BeMg₂C (space group R3m) was studied in r2SCAN meta-GGA, where its formation energy per atom equals 0.1 eV atom⁻¹.